First-principles data

α-cristobalite SiO2(101) surface with 4.9 single silanol groups per nm², C atom (in a molecule with no bond to the surface; bonded to 2 H, N and C; one of 2 alike) of intact adsorbed SiMe3(NEt2), at a coverage of 0.61/nm² / PBEsol ΔSCF on r2SCAN+rVV10 geometries (remark: its lab check passed, but had no case like this) / carbon 1s ionisation energy referred to the adsorbate-free surface's vacuum level after calibration against a single measured line 291.05 eV